Computed values

isolated B⁰–Y⁰ atom pair, lowest electronic state found, head-on collision, by centre-of-mass energy; scalar-relativistic MP2 (remark: not checked against measurements); distance of closest approach (at 1 eV) 1.609 Å; distance of closest approach (at 3 eV) 1.487 Å; distance of closest approach (at 10 eV) 1.269 Å; distance of closest approach (at 30 eV) 1.046 Å; distance of closest approach (at 100 eV) 0.803 Å; distance of closest approach (at 300 eV) 0.576 Å
pristine Ru(10-10) surface, removal of one surface atom as Ru(g), 0.92 nm² cell; rev-vdW-DF2//r2SCAN+rVV10 (remark: not checked against measurements; an upper bound; its electronic state is in doubt; r2SCAN+rVV10's magnetism here may be an artefact); removal energy (at the easiest site found, with any ligands taken from the surface) 8.22 eV
BN/RhSi(011) (MnP-type, Si-terminated, axes b < a < c); r2SCAN+rVV10//rev-vdW-DF2 (remark: the same calculation in rev-vdW-DF2 missed its lab check); formation energy (against BH3(g), NH3(g) and H2(g)) -0.27 eV
YPt2 (Fd-3m), r2SCAN structure; r2SCAN + spin-orbit coupling; ballistic conductance per area (across the (001) plane) 0.310 ×10¹⁵ S/m²; ballistic conductance per area (across the (110) plane) 0.312 ×10¹⁵ S/m²; ballistic conductance per area (across the (111) plane) 0.321 ×10¹⁵ S/m²
amorphous WO3 with an OH density of 4.1 nm⁻², as a model of native W oxide, reaction O-[C5H13O2Si]* + Ru(EtCp)2 → O-Ru(EtCp)* + [C5H13O2Si]EtCp (Ru(EtCp)2 = bis(ethylcyclopentadienyl)ruthenium) at a full inhibitor layer of trimethoxy(propyl)silane (bound by Si(nPr)(OMe)3 + H* → SiC5H13O2* + CH4O; 2.0 per nm²), 1.46 nm² cell, gas at 10 Pa; transition-state theory on rev-vdW-DF2//r2SCAN+rVV10 (remark: not checked against measurements; a structure isn't fully relaxed; from a constrained structure, not a true saddle; one patch of a glass that a learned potential made; with estimated vibrations); log10 of the rate constant of the reaction from the adsorbed state in s⁻¹ (250 °C) -43.7
non-crystalline In–Ga–Zn oxide with [In]:[Ga]:[Zn] = 4:2:3, In atom (with a share of the trapped electrons; neighbours O at 2.10, 2.18, 2.21 and 2.37 Å; nearest metal Ga at 3.13 Å; 1.67 Å from the defect) at an O vacancy (charge 0; the missing O was bonded to 2 In, 1 Ga and 1 Zn; nearest metals In at 1.7 Å, Zn at 1.9 Å, In at 2.5 Å, Ga at 2.6 Å and Zn at 3.5 Å); r2SCAN (remark: not checked against measurements; a learned potential made the glass; it may ionize in a larger cell; with the core hole its sign may differ); initial-state In 1s binding-energy shift (relative to its element's mean in the defect-free film) 0.17 eV; initial-state In 1s binding-energy shift (relative to the same atom without the defect) 0.12 eV
non-crystalline In–Ga–Zn oxide with [In]:[Ga]:[Zn] = 1:1:4, Ga atom (neighbours O at 1.81, 1.87 and 1.89 Å; H at 1.53 Å; nearest metal Ga at 3.04 Å; 1.53 Å from the defect) at interstitial H (charge -1; as H on metal; nearest metals Ga at 1.5 Å, In at 2.3 Å, Zn at 2.5 Å, Zn at 2.5 Å and Zn at 3.1 Å); LAK on r2SCAN geometries (remark: such values missed their lab check; a learned potential made the glass; usually not the lowest form at this charge; includes a lasting rearrangement of the glass); quadrupole coupling C_Q of ⁷¹Ga -20.5 MHz; field-gradient asymmetry η 0.23
elemental tantalum (Im-3m, no. 229), point defect B_{i}, in the lowest form on its migration path; RPBE (remark: the same calculation in PBEsol missed its lab check); relaxation volume 10.3 Å³
Ag/1T-ZrS2 monolayer with one upper-face S monovacancy (one Ag atom, no substrate), at the transition state for passing through; r2SCAN+rVV10; deformation energy of the sheet 0.96 eV
an O dangling bond (backed by one Si) near the interface of SiO2 on Si(110), 5.8 Å into the amorphous SiO2 from interface 1; HSE06 (remark: one site in one model; this method missed its lab check); isotropic O-17 hyperfine coupling of the atom with the most spin (charge state 0) -33.9 MHz
iridium (Fm-3m, no. 225), Rh substituting for Ir at the (111) coherent twin boundary; r2SCAN (remark: this method missed its lab check); change in the fault energy per 1% of sites (estimated for a dilute random solution) -0.8 mJ/m²
non-crystalline In–Ga–Zn oxide with [In]:[Ga]:[Zn] = 1:3:6, Ga atom (bonded to 5 O; 3.55 Å from the defect) at interstitial H (charge +1; as a hydroxyl; nearest metals Zn at 2.5 Å, In at 2.5 Å, Zn at 2.8 Å, In at 2.8 Å and Zn at 2.8 Å); r2SCAN (remark: such values missed their lab check; a learned potential made the glass); quadrupole coupling C_Q of ⁷¹Ga 20.3 MHz; field-gradient asymmetry η 0.20
a-InGaZnO4 obtained at a quenching rate of 270 K ps⁻¹, In atom (with a share of the trapped electrons; neighbours O at 2.09, 2.22, 2.27, 2.39 and 2.43 Å; nearest metal In at 2.84 Å; 3.17 Å from the defect) at interstitial H (charge -1; as a hydroxyl; nearest metals Ga at 2.3 Å, Ga at 2.3 Å, Zn at 2.4 Å, Zn at 2.5 Å and In at 3.2 Å); LAK on r2SCAN geometries (remark: such values missed their lab check, which had only other elements; a learned potential made the glass; metals trap two of the electrons, and in HSE06 such forms are almost never as stable as charge +1; includes a lasting rearrangement of the glass); quadrupole coupling C_Q of ¹¹⁵In -344 MHz; field-gradient asymmetry η 0.42
gas-phase reaction AuCl(OH2) → AuCl + H2O; a collision-limit estimate on ωB97M-V//PBE0-D3(BJ) (remark: not checked against measurements); log10 of an upper bound on the high-pressure rate constant in s⁻¹ (200 °C) 4.9; log10 of an upper bound on the high-pressure rate constant in s⁻¹ (300 °C) 6.9; log10 of an upper bound on the high-pressure rate constant in s⁻¹ (400 °C) 8.3
CHOH adsorbed on W(110); rev-vdW-DF2 (remark: some starts fell apart, so it may be short-lived); net Bader charge on the adsorbate -0.83 e; work function change on adsorption (one adsorbate per 1.14 nm²) -0.25 eV; highest harmonic wavenumber of the adsorbate 3508 cm-1
hafnium(IV) silicate (I4_1/amd, no. 141), (V_{O} + Cl_{O}) complex, in the lowest form on its migration path; PBEsol (remark: a rival form or path lies close; not checked against measurements); relaxation volume (charge +3, Fermi level at the valence band top) 9.8 Å³; relaxation volume (charge +3, Fermi level at the conduction band bottom) 20.7 Å³
non-crystalline In–Ga–Zn oxide with [In]:[Ga]:[Zn] = 3:1:2, In atom (neighbours O at 2.06, 2.16, 2.19, 2.27, 2.36 and 2.60 Å; nearest metal In at 3.40 Å; 4.03 Å from the defect) at an O vacancy (charge +1; the missing O was bonded to 1 In, 1 Ga and 2 Zn; nearest metals In at 1.8 Å, Zn at 2.2 Å, Zn at 2.6 Å, Ga at 3.0 Å and Ga at 3.6 Å); LAK on r2SCAN geometries (remark: a learned potential made the glass; this form is never the stable one in HSE06); net s spin on the atom (in its PAW sphere) 0.001 electrons; net p spin on the atom (in its PAW sphere) -0.001 electrons; net d spin on the atom (in its PAW sphere) 0.000 electrons
amorphous HfO2 with 6.7 OH per nm², then modified (OH replaced by F: 0.8 per nm²), recoil ejection of HfF from the surface, kick along the outward normal to the group HfF as a whole, which has 6 Hf-O bonds to the surface and whose Hf lies 1.67 Å below the highest atom, 1.19 nm² cell at 0 K; HSE06 on r2SCAN geometries (remark: not checked against measurements; a learned potential made the glass); frozen-atom removal energy (to take neutral HfF far away with every atom frozen) 20.42 eV
beta-trisilicon tetranitride, (H_{i} + Mg_{Si}) complex, charge 0, spin 1/2, about Cs symmetry, nucleus: N with 3 Si at 1.74 to 1.77 Å, 2.83 Å from the atom with the most spin, mean of 2 alike; DD-PBE0 on HSE06 geometries; isotropic ¹⁴N hyperfine coupling a 6.29 MHz; axial ¹⁴N hyperfine coupling b (A∥ = a + 2b) 5.07 MHz; quadrupole coupling eQVzz/h of ¹⁴N -1.47 MHz; net spin on the atom (in its Voronoi cell) 0.088 electrons
TaRhTe4 (Pmn21), r2SCAN structure, axes a < b < c; PBEsol + Boltzmann transport with a constant mean free path (remark: not checked against measurements; without dispersion, so weakly bound layers or chains may lie too far apart); transverse orbital magnetoresistance Δρ/ρ (averaged over three axes, with field times mean free path at 100 T nm) 3.5 %; transverse orbital magnetoresistance Δρ/ρ (averaged over three axes, with field times mean free path at 1000 T nm) 130 %; longitudinal orbital magnetoresistance Δρ/ρ (averaged over three axes, with field times mean free path at 100 T nm) 0.72 %; longitudinal orbital magnetoresistance Δρ/ρ (averaged over three axes, with field times mean free path at 1000 T nm) 7.2 %
clean C54 TiSi2(001) surface, C atom (bonded to H and 2 C) of intact adsorbed hexafluoroacetylacetone (enol), coverage 0.64 per nm²; RPBE ΔSCF on r2SCAN+rVV10 geometries (remark: its lab check passed, but had no case like this; the thin slab distorts; the surface is metastable, as it has a lower form); core-level C 1s binding energy (from the Fermi level, calibrated to one measured line) 284.55 eV
amorphous-phase Al2SiO5, reaction Al-O + HF → Al-F + H-O of one molecule with one Al-O bond, at one 1.72 Å bond picked for a low transition state, with the attacked Al bonded to 4 O, and the leaving O to 1 Si and 1 Al at an angle of 121° to the bond; PBE0-D3(BJ) on r2SCAN+rVV10 geometries (remark: barely checked against measurements; a learned potential made the glass; probably about 0.2 eV too low, to judge by coupled cluster on molecules; the search is unsure in glasses with a metal; the attacked bond doesn't fully break); transition-state energy (relative to the free gas and the empty glass) -0.41 eV
alpha-quartz silicon(IV) oxide (P3_221, no. 154), (As_{Si} + Al_{Si}) complex, charge +1, spin 1/2, about C1 symmetry, nucleus: O with 2 Si at 1.59 to 1.63 Å, 2.58 Å from the atom with the most spin; PBEsol on HSE06 geometries (remark: HSE06, which gave the structure, may spread the hole too far); isotropic ¹⁷O hyperfine coupling a -1.43 MHz; axial ¹⁷O hyperfine coupling b (A∥ = a + 2b) -13.4 MHz; quadrupole coupling eQVzz/h of ¹⁷O -4.87 MHz; net spin on the atom (in its Voronoi cell) 0.082 electrons
wet-etch step in which HF and H3O⁺ in water jointly break the Si-O bond of the SiO2 cluster model Si(OH)3-OSiF3, 3 further explicit waters, etchant at 1 mol/L, its parts already together, associative path; LC-ωPBE-D3(BJ)/SMD//B3LYP-D4 (remark: this method missed its lab check); Gibbs energy barrier at 25 °C (largest rise from the reactants or any minimum reached first) 51.7 kJ/mol; log10 of the Eyring rate per bond in s⁻¹ (25 °C, 1 mol/L of preassociated etchant) 3.7